Relaxed structures from a DFT study of interstitial O near the interface of SiO2 on the polar faces of GaN

They can include metastable forms and reference structures, such as a clean host or a free molecule. Learned potentials proposed many of the starting structures, and made any amorphous part.

A periodic cell (Ga79H6N75O74Si33), relaxed in r2SCAN:
267
Lattice="11.4786 0 0 -0.4415 11.4701 0 0.483 -0.349 25.1699" pbc="T T T"
N 2.29 8.853 0.434
N 8.445 7.205 0.51
N 4.58 11.115 0.6
N 9.367 4.185 0.694
N 6.237 4.882 0.741
N 3.21 5.736 0.709
N 0.105 6.483 0.708
N 5.398 8.013 0.682
N 1.872 0.463 0.844
N 0.996 3.471 0.842
N 10.694 9.564 0.821
N 7.707 10.358 0.841
N 10.3 1.192 0.902
N 7.183 1.927 0.894
N 4.096 2.724 0.962
Ga 4.06 9.349 1.215
Ga 3.703 0.884 1.345
Ga 8.001 5.434 1.266
Ga 1.867 7.063 1.259
Ga 10.24 7.736 1.25
Ga 7.185 8.551 1.322
Ga 1.013 10.092 1.314
Ga 6.744 0.115 1.383
Ga 8.962 2.434 1.433
Ga 2.749 3.998 1.431
Ga 11.109 4.742 1.356
Ga 4.985 6.203 1.367
Ga 0.55 1.707 1.497
Ga 5.865 3.187 1.522
Ga 9.441 10.891 1.489
N 1.884 7.041 3.242
N 10.236 7.772 3.238
N 4.078 9.313 3.215
N 6.738 0.117 3.342
N 3.664 0.886 3.326
N 11.132 4.72 3.313
N 8.044 5.492 3.254
N 4.973 6.25 3.307
N 7.177 8.532 3.273
N 1.007 10.067 3.274
N 0.568 1.676 3.416
N 8.936 2.435 3.384
N 5.853 3.187 3.435
N 2.752 3.974 3.364
N 9.404 10.842 3.412
Ga 3.202 5.765 3.944
Ga 0.105 6.519 3.898
Ga 8.493 7.256 3.933
Ga 5.401 8.043 3.914
Ga 2.332 8.811 3.921
Ga 10.729 9.536 3.941
Ga 1.896 0.373 3.958
Ga 10.273 1.167 4.019
Ga 7.175 1.897 4.007
Ga 4.068 2.675 3.998
Ga 0.986 3.472 3.994
Ga 9.36 4.237 3.959
Ga 6.301 4.991 3.98
Ga 7.622 10.31 3.966
Ga 4.529 11.075 3.955
N 1.878 0.372 5.912
N 7.159 1.904 5.944
N 4.062 2.681 5.949
N 0.985 3.454 5.926
N 9.357 4.236 5.909
N 6.291 4.987 5.928
N 3.218 5.749 5.891
N 0.113 6.512 5.87
N 8.493 7.265 5.897
N 5.418 8.032 5.884
N 2.334 8.815 5.881
N 10.737 9.546 5.894
N 7.625 10.309 5.921
N 4.532 11.077 5.921
N 10.271 1.155 5.964
Ga 3.633 0.88 6.547
Ga 8.925 2.443 6.533
Ga 11.134 4.723 6.525
Ga 1.894 7.024 6.496
Ga 10.259 7.781 6.533
Ga 9.406 10.808 6.538
Ga 6.748 0.114 6.562
Ga 0.578 1.663 6.561
Ga 5.841 3.201 6.559
Ga 2.739 3.981 6.56
Ga 8.04 5.498 6.591
Ga 4.972 6.258 6.571
Ga 7.176 8.533 6.566
Ga 4.1 9.287 6.552
Ga 1.004 10.071 6.569
N 1.92 7.022 8.423
N 6.761 0.113 8.521
N 3.619 0.88 8.504
N 0.587 1.659 8.517
N 8.906 2.442 8.459
N 5.822 3.202 8.51
N 2.711 3.986 8.506
N 11.127 4.703 8.468
N 4.981 6.249 8.537
N 10.255 7.785 8.488
N 7.189 8.536 8.534
N 4.118 9.278 8.513
N 1.012 10.082 8.547
N 9.434 10.795 8.486
N 8.019 5.493 8.557
Ga 10.249 1.159 9.01
Ga 0.151 6.506 8.994
Ga 7.152 1.928 9.13
Ga 4.032 2.691 9.081
Ga 9.361 4.207 9.127
Ga 2.33 8.777 9.123
Ga 4.521 11.101 9.066
Ga 1.883 0.392 9.234
Ga 0.958 3.448 9.18
Ga 6.253 4.958 9.243
Ga 3.206 5.753 9.175
Ga 8.505 7.267 9.201
Ga 5.454 8.005 9.21
Ga 10.748 9.529 9.206
Ga 7.679 10.315 9.16
N 10.192 1.173 10.887
N 0.222 6.509 10.859
N 3.97 2.724 10.97
N 4.84 10.937 10.972
N 7.137 1.953 11.077
N 9.352 4.205 11.066
N 3.224 5.749 11.106
N 2.37 8.775 11.059
N 7.817 10.318 11.104
N 0.878 3.429 11.203
N 8.518 7.254 11.181
N 5.519 7.959 11.244
N 1.85 0.433 11.278
N 6.217 4.907 11.256
N 10.826 9.473 11.251
Ga 4.133 9.194 11.528
Ga 11.092 4.843 11.604
Ga 6.941 0.142 11.681
Ga 0.371 1.588 11.703
Ga 8.917 2.425 11.674
Ga 5.716 3.077 11.74
Ga 10.358 7.592 11.668
Ga 9.581 10.887 11.681
Ga 2.688 4.01 11.79
Ga 8.012 5.437 11.771
Ga 1.883 6.991 11.775
Ga 7.285 8.601 11.896
Ga 1.136 10.037 11.917
Ga 3.528 1.192 11.975
Ga 4.929 6.208 11.972
O 3.92 11.018 12.203
O 10.637 6.045 13.06
O 10.981 0.36 13.186
O 4.838 2.144 13.264
H 2.675 3.887 13.317
H 1.685 6.952 13.287
O 6.785 0.002 13.441
O 8.991 2.047 13.446
O 8.178 5.338 13.565
O 7.38 9.006 13.677
O 1.474 9.798 13.675
O 4.816 6.339 13.795
Si 9.6 5.609 14.249
Si 9.855 0.965 14.267
Si 7.105 10.437 14.401
O 3.25 8.144 14.843
O 8.553 11.148 14.781
Si 4.963 2.5 14.866
O 6.082 3.688 14.905
Si 2.407 9.527 14.947
O 10.119 4.288 14.997
O 3.511 10.721 15.035
Si 3.955 6.709 15.112
O 2.8 5.564 15.331
O 9.628 6.875 15.262
O 3.516 2.995 15.381
O 10.618 1.719 15.479
O 0.98 3.572 15.688
O 6.105 10.315 15.684
O 5.427 1.261 15.782
Si 10.899 3.249 15.951
Si 2.484 4.103 15.951
O 7.392 5.883 16.047
Si 4.742 11.137 16.003
Si 6.802 4.359 16.194
O 1.549 9.5 16.307
Si 8.541 6.992 16.442
O 4.8 6.823 16.534
O 7.92 3.33 16.732
O 8.204 8.57 16.66
O 10.526 9.904 16.88
O 5.642 4.489 17.327
O 10.37 3.386 17.494
O 2.61 4.191 17.535
Si 0.519 9.588 17.521
Si 9.04 9.69 17.502
O 4.289 10.826 17.522
O 8.134 11.019 17.701
Si 5.287 5.987 17.862
O 9.141 6.516 17.869
Si 8.84 3.245 18.072
O 0.518 8.171 18.328
O 0.97 10.79 18.533
O 6.623 6.489 18.685
O 8.6 1.864 18.858
Si 2.773 4.914 18.949
O 4.08 5.881 18.927
Si 8.044 0.358 19.02
O 9.377 9.219 19.024
Si 4.919 -0.157 19.052
O 8.373 4.414 19.104
Si 8.155 6.023 19.063
O 6.456 0.311 19.189
O 4.022 1.175 19.297
O 1.482 5.829 19.271
Si 1.001 7.33 19.629
Si 1.236 -0.11 20.05
O 2.967 3.688 19.962
O 4.072 10.06 20.026
O 1.656 1.445 20.24
Si 3.146 2.123 20.287
O 2.268 8.104 20.26
Si 9.462 10.128 20.372
O 8.194 11.123 20.363
O 8.608 6.672 20.462
O 10.741 11.107 20.474
O 11.244 7.159 20.682
Si 2.9 9.419 20.96
O 1.742 10.544 21.071
Si 9.78 7.394 21.316
O 9.503 8.982 21.497
O 3.944 2.195 21.687
O 5.35 0.037 22.326
O 3.256 8.958 22.486
Si 4.825 1.469 22.809
O 9.664 6.761 22.829
O 5.734 8.953 23.399
O 4.917 4.47 23.495
O 11.055 4.584 23.533
O 1.131 7.637 23.492
O 6.037 2.231 23.582
O 9.769 2.223 23.61
O 8.357 4.411 23.623
O 2.321 5.032 23.551
O 6.968 6.557 23.65
O 1.112 1.187 23.722
O 7.779 -0.249 23.799
O 4.267 6.907 23.792
O 8.312 8.633 23.828
Si 2.285 8.701 23.779
O 9.904 10.65 23.823
Ga 5.592 10.692 23.774
O 3.693 1.01 23.95
Ga 0.756 5.892 23.916
Si 8.521 7.047 23.94
O 1.611 10.19 23.875
Si 9.783 3.763 24.039
Ga 6.598 4 23.963
Ga 10.847 0.891 24.098
Si 3.77 5.377 24.081
Si 5.728 7.553 24.081
Si 8.436 10.167 24.24
Si 2.297 0.269 24.252
H 7.635 1.545 25.037
H 1.489 3.067 24.988
H 11.123 9.337 24.974
H 4.663 2.4 25.117

A periodic cell (Ga79H6N75O74Si33), relaxed in r2SCAN:
267
Lattice="11.4786 0 0 -0.4415 11.4701 0 0.483 -0.349 25.1699" pbc="T T T"
N 2.268 8.855 0.425
N 8.429 7.209 0.508
N 4.559 11.113 0.583
N 9.344 4.188 0.682
N 6.219 4.889 0.732
N 3.191 5.741 0.694
N 0.083 6.486 0.693
N 5.383 8.015 0.665
N 1.846 0.464 0.834
N 0.974 3.475 0.828
N 10.672 9.567 0.808
N 7.685 10.356 0.822
N 10.277 1.196 0.89
N 7.158 1.931 0.881
N 4.071 2.732 0.956
Ga 1.845 7.064 1.245
Ga 10.219 7.739 1.24
Ga 4.04 9.348 1.2
Ga 3.68 0.889 1.325
Ga 11.085 4.744 1.34
Ga 7.981 5.438 1.26
Ga 7.164 8.553 1.312
Ga 0.988 10.095 1.306
Ga 6.722 0.118 1.365
Ga 8.936 2.437 1.418
Ga 2.724 4.006 1.419
Ga 4.964 6.209 1.355
Ga 0.526 1.712 1.484
Ga 5.842 3.193 1.511
Ga 9.416 10.895 1.473
N 8.011 5.497 3.243
N 1.853 7.045 3.226
N 10.204 7.776 3.224
N 4.046 9.318 3.198
N 6.703 0.125 3.322
N 3.632 0.894 3.307
N 11.099 4.725 3.296
N 4.941 6.257 3.294
N 7.142 8.539 3.26
N 0.974 10.072 3.264
N 0.536 1.684 3.402
N 8.901 2.443 3.369
N 5.82 3.196 3.423
N 2.72 3.982 3.351
N 9.367 10.849 3.395
Ga 1.866 0.381 3.942
Ga 9.328 4.244 3.946
Ga 3.172 5.771 3.932
Ga 0.073 6.522 3.881
Ga 8.456 7.263 3.918
Ga 5.367 8.049 3.905
Ga 2.302 8.814 3.905
Ga 10.69 9.541 3.921
Ga 7.582 10.317 3.948
Ga 4.495 11.082 3.935
Ga 10.237 1.176 3.997
Ga 7.14 1.904 3.992
Ga 4.036 2.682 3.984
Ga 0.953 3.481 3.978
Ga 6.267 4.999 3.971
N 0.073 6.516 5.849
N 1.841 0.382 5.895
N 10.225 1.167 5.94
N 7.114 1.915 5.928
N 4.023 2.691 5.936
N 0.946 3.467 5.909
N 9.317 4.247 5.895
N 6.247 4.999 5.918
N 3.181 5.756 5.879
N 8.442 7.273 5.878
N 5.37 8.043 5.875
N 2.297 8.82 5.864
N 10.683 9.552 5.87
N 7.568 10.319 5.9
N 4.488 11.088 5.897
Ga 6.694 0.128 6.549
Ga 3.6 0.891 6.536
Ga 0.533 1.676 6.529
Ga 8.878 2.456 6.516
Ga 2.699 3.99 6.547
Ga 11.093 4.731 6.516
Ga 1.852 7.027 6.477
Ga 10.21 7.778 6.501
Ga 4.059 9.307 6.542
Ga 0.956 10.073 6.527
Ga 9.347 10.822 6.501
Ga 5.8 3.215 6.551
Ga 7.995 5.506 6.578
Ga 4.93 6.27 6.57
Ga 7.127 8.542 6.556
N 8.85 2.46 8.441
N 1.873 7.021 8.402
N 10.19 7.771 8.449
N 9.346 10.816 8.442
N 6.691 0.136 8.505
N 3.586 0.893 8.492
N 0.532 1.672 8.48
N 5.78 3.224 8.502
N 2.665 3.996 8.492
N 11.083 4.711 8.461
N 7.968 5.501 8.541
N 4.932 6.269 8.538
N 7.127 8.548 8.524
N 4.067 9.307 8.509
N 0.94 10.074 8.496
Ga 10.193 1.173 8.97
Ga 0.103 6.518 8.982
Ga 1.825 0.389 9.142
Ga 7.102 1.941 9.126
Ga 3.994 2.719 9.071
Ga 9.311 4.221 9.118
Ga 2.276 8.779 9.078
Ga 10.645 9.532 9.109
Ga 7.596 10.337 9.141
Ga 4.483 11.108 9.111
Ga 0.916 3.454 9.17
Ga 6.208 4.978 9.248
Ga 3.158 5.76 9.177
Ga 8.441 7.271 9.184
Ga 5.385 8.031 9.215
N 10.151 1.192 10.842
N 0.173 6.53 10.852
N 3.933 2.732 10.974
N 2.282 8.783 11.003
N 7.069 1.945 11.072
N 9.3 4.215 11.057
N 3.174 5.747 11.104
N 10.627 9.482 11.105
N 7.647 10.368 11.087
N 4.463 11.125 11.109
N 1.825 0.387 11.171
N 0.846 3.426 11.193
N 8.435 7.257 11.164
N 5.393 8.069 11.243
N 6.167 4.946 11.267
Ga 3.991 9.334 11.55
Ga 3.626 0.986 11.609
Ga 8.863 2.422 11.64
Ga 11.053 4.846 11.59
Ga 10.277 7.598 11.634
Ga 9.445 10.922 11.601
Ga 6.72 0.157 11.709
Ga 0.357 1.573 11.673
Ga 0.926 10.013 11.662
Ga 5.675 3.106 11.764
Ga 2.659 3.984 11.807
Ga 7.968 5.445 11.801
Ga 1.839 7.008 11.78
Ga 7.204 8.618 11.873
Ga 4.864 6.268 11.957
O 10.622 6.056 13.042
O 11.016 0.428 13.102
O 5.007 2.126 13.27
H 2.673 3.892 13.334
H 1.78 6.947 13.306
O 8.971 2.06 13.418
O 0.876 9.505 13.421
O 6.225 11.279 13.457
O 8.199 5.324 13.593
O 2.285 9.878 13.641
O 7.474 8.939 13.656
O 4.844 6.453 13.786
Si 9.893 0.995 14.195
Si 9.63 5.6 14.26
Si 7.188 10.369 14.37
O 8.62 11.139 14.633
Si 5.101 2.446 14.87
O 6.151 3.696 14.99
O 10.218 4.288 14.988
Si 4.077 6.596 15.197
Si 2.7 9.476 15.202
O 2.974 5.405 15.331
O 9.688 6.853 15.293
O 3.262 7.992 15.254
O 3.83 10.596 15.275
O 10.646 1.714 15.431
O 3.626 2.838 15.42
O 1.083 3.489 15.683
O 5.658 1.248 15.806
O 6.38 10.292 15.78
Si 10.988 3.224 15.927
Si 2.603 3.968 15.964
O 7.546 5.77 16.156
Si 5.059 11.144 16.152
Si 6.923 4.257 16.292
O 1.523 9.662 16.258
Si 8.65 6.934 16.516
O 5.002 6.646 16.562
O 8.042 3.201 16.782
O 8.269 8.5 16.754
O 10.525 9.93 16.943
O 10.5 3.35 17.485
O 2.715 4.113 17.549
O 5.812 4.36 17.478
Si 0.541 9.646 17.53
Si 9.06 9.651 17.594
O 4.624 10.874 17.674
O 8.123 10.955 17.835
Si 5.438 5.875 17.939
O 9.288 6.484 17.935
Si 8.993 3.176 18.107
O 0.613 8.217 18.316
O 1.019 10.838 18.534
O 6.756 6.415 18.762
O 8.816 1.809 18.936
Si 2.853 4.897 18.936
O 4.186 5.829 18.951
O 8.526 4.355 19.128
Si 8.298 5.962 19.116
O 9.454 9.182 19.102
Si 5.077 -0.102 19.209
Si 8.153 0.354 19.164
O 1.582 5.863 19.192
O 6.578 0.449 19.441
O 4.089 1.177 19.372
Si 1.097 7.348 19.607
O 2.994 3.706 19.996
Si 1.308 -0.09 20.062
O 4.195 10.067 20.102
O 2.36 8.125 20.247
O 1.699 1.468 20.255
Si 3.186 2.146 20.323
Si 9.569 10.092 20.446
O 8.736 6.613 20.518
O 8.297 11.078 20.485
O 10.83 11.092 20.512
O 11.358 7.132 20.681
Si 2.981 9.43 20.982
O 1.838 10.569 21.059
Si 9.905 7.355 21.356
O 9.654 8.941 21.558
O 3.956 2.236 21.734
O 5.341 0.053 22.335
O 3.272 8.963 22.517
Si 4.826 1.479 22.84
O 9.739 6.747 22.88
O 5.754 8.948 23.374
O 4.909 4.464 23.488
O 11.069 4.546 23.53
O 2.313 5.043 23.532
O 1.123 7.635 23.477
O 6.039 2.232 23.615
O 9.739 2.219 23.601
O 8.353 4.42 23.605
O 6.983 6.559 23.635
O 1.097 1.192 23.709
O 7.765 -0.253 23.785
O 4.277 6.902 23.775
O 8.329 8.629 23.802
Si 2.266 8.705 23.782
Ga 5.581 10.68 23.768
O 9.89 10.657 23.811
Ga 0.741 5.888 23.904
Si 8.538 7.046 23.935
O 1.584 10.192 23.859
O 3.68 1.004 23.959
Si 9.772 3.758 24.028
Ga 6.594 4.012 23.96
Ga 10.83 0.897 24.086
Si 3.762 5.379 24.066
Si 5.735 7.55 24.062
Si 2.276 0.27 24.244
Si 8.424 10.165 24.222
H 7.604 1.554 25.025
H 1.466 3.072 24.974
H 11.102 9.34 24.961
H 4.644 2.419 25.112

A periodic cell (Ga79H6N75O74Si33), relaxed in r2SCAN:
267
Lattice="11.4786 0 0 -0.4415 11.4701 0 0.483 -0.349 25.1699" pbc="T T T"
N 2.241 8.858 0.42
N 8.407 7.217 0.504
N 4.536 11.112 0.583
N 9.316 4.191 0.683
N 6.195 4.89 0.729
N 3.168 5.742 0.69
N 0.058 6.486 0.692
N 5.363 8.014 0.663
N 1.814 0.457 0.838
N 0.947 3.474 0.83
N 10.647 9.566 0.807
N 7.659 10.352 0.809
N 10.249 1.198 0.893
N 7.13 1.929 0.881
N 4.046 2.735 0.959
Ga 1.82 7.063 1.244
Ga 10.194 7.739 1.242
Ga 4.016 9.346 1.197
Ga 3.653 0.888 1.32
Ga 11.058 4.745 1.341
Ga 7.954 5.444 1.259
Ga 7.14 8.553 1.315
Ga 0.961 10.09 1.311
Ga 6.699 0.115 1.365
Ga 8.906 2.439 1.419
Ga 2.698 4.008 1.418
Ga 4.939 6.209 1.356
Ga 0.498 1.711 1.489
Ga 5.817 3.194 1.513
Ga 9.387 10.893 1.468
N 7.98 5.499 3.245
N 1.824 7.041 3.226
N 10.173 7.774 3.225
N 4.018 9.313 3.194
N 6.677 0.122 3.322
N 3.603 0.892 3.304
N 2.691 3.982 3.348
N 11.067 4.726 3.297
N 4.912 6.255 3.295
N 7.113 8.538 3.262
N 0.944 10.068 3.266
N 0.505 1.683 3.406
N 8.868 2.442 3.369
N 5.792 3.196 3.424
N 9.335 10.845 3.39
Ga 1.838 0.38 3.941
Ga 9.296 4.243 3.946
Ga 3.143 5.769 3.937
Ga 0.043 6.523 3.885
Ga 8.427 7.262 3.924
Ga 5.338 8.046 3.908
Ga 2.274 8.81 3.905
Ga 10.658 9.539 3.921
Ga 4.466 11.078 3.932
Ga 10.202 1.171 3.994
Ga 7.107 1.901 3.996
Ga 4.006 2.681 3.983
Ga 0.925 3.484 3.975
Ga 6.236 4.998 3.977
Ga 7.553 10.315 3.956
N 1.808 0.38 5.893
N 10.181 1.159 5.935
N 7.074 1.91 5.933
N 3.99 2.69 5.933
N 0.915 3.473 5.904
N 9.281 4.243 5.895
N 6.212 4.995 5.926
N 3.149 5.751 5.885
N 0.038 6.518 5.855
N 8.41 7.271 5.887
N 5.338 8.037 5.878
N 2.265 8.813 5.861
N 10.647 9.548 5.868
N 7.537 10.313 5.91
N 4.457 11.08 5.892
Ga 3.574 0.888 6.529
Ga 0.49 1.681 6.506
Ga 8.839 2.452 6.515
Ga 11.057 4.729 6.513
Ga 1.821 7.022 6.482
Ga 10.176 7.781 6.513
Ga 4.027 9.302 6.544
Ga 0.922 10.066 6.517
Ga 9.316 10.814 6.513
Ga 6.657 0.121 6.557
Ga 5.761 3.21 6.561
Ga 2.669 3.984 6.556
Ga 7.961 5.503 6.583
Ga 4.896 6.268 6.583
Ga 7.091 8.538 6.568
N 0.472 1.689 8.445
N 8.806 2.455 8.44
N 1.839 7.014 8.407
N 6.651 0.122 8.514
N 3.559 0.886 8.478
N 5.736 3.216 8.515
N 2.636 3.986 8.507
N 11.041 4.71 8.456
N 7.932 5.498 8.545
N 10.156 7.78 8.468
N 7.084 8.54 8.538
N 4.03 9.295 8.505
N 0.906 10.068 8.48
N 9.321 10.801 8.462
N 4.894 6.265 8.556
Ga 10.15 1.17 8.966
Ga 0.066 6.513 8.976
Ga 1.774 0.407 9.067
Ga 7.06 1.929 9.128
Ga 3.955 2.697 9.103
Ga 9.271 4.215 9.118
Ga 2.244 8.778 9.079
Ga 10.635 9.532 9.14
Ga 4.437 11.086 9.13
Ga 0.877 3.454 9.159
Ga 3.122 5.754 9.193
Ga 8.403 7.268 9.192
Ga 5.338 8.033 9.244
Ga 7.562 10.329 9.152
Ga 6.173 4.97 9.256
N 10.094 1.18 10.841
N 0.129 6.514 10.842
N 1.728 0.449 11.022
N 3.886 2.682 11.018
N 2.239 8.778 10.995
N 7.029 1.927 11.07
N 9.258 4.205 11.059
N 3.132 5.738 11.135
N 7.623 10.355 11.098
N 4.408 11.089 11.116
N 0.804 3.43 11.184
N 8.406 7.254 11.173
N 10.669 9.483 11.21
N 6.136 4.93 11.271
N 5.35 8.06 11.272
Ga 3.523 0.905 11.611
Ga 0.3 1.587 11.625
Ga 8.813 2.411 11.64
Ga 11.011 4.835 11.582
Ga 10.247 7.583 11.642
Ga 0.987 10.1 11.634
Ga 9.42 10.911 11.625
Ga 6.665 0.142 11.702
Ga 3.939 9.309 11.686
Ga 5.638 3.085 11.777
Ga 2.619 3.958 11.823
Ga 7.934 5.436 11.813
Ga 1.788 7.007 11.758
Ga 7.167 8.61 11.885
Ga 4.843 6.251 11.964
O 10.605 6.046 13.042
O 10.983 0.382 13.099
O 2.006 10.661 13.166
O 5.08 2.171 13.316
H 1.642 7.066 13.291
O 8.968 2.062 13.418
H 2.603 3.887 13.352
O 6.17 11.255 13.45
O 2.793 9.468 13.516
O 8.186 5.329 13.605
O 7.467 8.944 13.664
O 4.871 6.422 13.797
Si 9.875 0.988 14.197
Si 9.622 5.588 14.267
Si 7.143 10.368 14.372
O 8.564 11.161 14.661
Si 5.146 2.474 14.903
O 10.223 4.277 14.99
O 6.194 3.715 15.067
Si 4.18 6.555 15.243
Si 2.821 9.43 15.22
O 9.711 6.845 15.298
O 10.677 1.707 15.405
O 3.662 2.874 15.421
O 2.985 5.45 15.355
O 3.527 8.031 15.41
O 3.669 10.744 15.485
O 1.111 3.509 15.666
O 5.691 1.272 15.847
O 6.295 10.262 15.757
Si 11.021 3.216 15.912
Si 2.628 3.99 15.959
O 1.434 9.477 16.031
O 7.635 5.703 16.218
Si 5.043 11.18 16.212
Si 6.997 4.201 16.371
Si 8.696 6.91 16.542
O 5.119 6.505 16.588
O 8.117 3.129 16.815
O 8.269 8.47 16.753
O 10.534 9.885 16.942
Si 0.583 9.572 17.42
O 10.574 3.325 17.482
O 2.763 4.108 17.545
O 5.928 4.278 17.598
Si 9.065 9.612 17.599
O 4.754 10.877 17.756
O 8.15 10.931 17.858
Si 5.525 5.8 18.005
O 9.361 6.491 17.96
Si 9.082 3.139 18.13
O 0.668 8.183 18.276
O 1.163 10.776 18.365
O 6.833 6.38 18.813
Si 2.903 4.878 18.937
O 8.923 1.778 18.973
O 4.247 5.794 18.983
O 8.629 4.336 19.137
Si 8.385 5.942 19.141
O 9.433 9.101 19.096
Si 8.234 0.336 19.205
O 1.634 5.846 19.178
Si 5.18 -0.111 19.289
O 4.189 1.166 19.427
O 6.672 0.456 19.538
Si 1.153 7.331 19.585
Si 1.395 -0.138 19.893
O 3.03 3.683 19.991
O 1.739 1.43 20.098
O 4.288 10.038 20.147
O 2.425 8.108 20.211
Si 3.207 2.12 20.307
O 10.912 11.023 20.299
Si 9.644 10.042 20.406
O 8.817 6.588 20.547
O 8.395 11.049 20.511
O 11.428 7.109 20.675
Si 3.028 9.412 20.965
O 1.888 10.556 20.952
Si 9.985 7.341 21.374
O 9.78 8.936 21.555
O 3.87 2.209 21.771
O 5.313 0.057 22.341
O 3.251 8.961 22.515
Si 4.787 1.477 22.855
O 9.772 6.755 22.906
O 5.741 8.951 23.376
O 4.89 4.47 23.48
O 11.055 4.532 23.534
O 2.294 5.052 23.527
O 1.1 7.635 23.473
O 6.005 2.236 23.616
O 9.71 2.218 23.603
O 8.332 4.421 23.599
O 6.98 6.57 23.628
O 1.077 1.2 23.713
O 7.745 -0.247 23.777
O 4.266 6.904 23.771
O 8.33 8.639 23.764
Si 2.239 8.709 23.776
O 1.558 10.197 23.838
Ga 5.562 10.683 23.771
O 9.873 10.667 23.808
Ga 0.717 5.887 23.905
Si 8.537 7.058 23.928
O 3.664 0.989 23.988
Si 9.748 3.758 24.029
Ga 6.573 4.015 23.958
Ga 10.809 0.905 24.092
Si 3.743 5.384 24.061
Si 5.724 7.551 24.059
Si 2.248 0.267 24.25
Si 8.406 10.17 24.209
H 7.578 1.553 25.024
H 1.436 3.069 24.976
H 11.078 9.338 24.959
H 4.622 2.424 25.116
